At the PBEsol level, Cd$_6$S$_2$Se$_3$Te (P3m1) shows a V/N of 28.0 Å³/atom. According to LDA, AlP$_5$N$_6$ (P-6m2) has a V/N of 12.5 Å³/atom.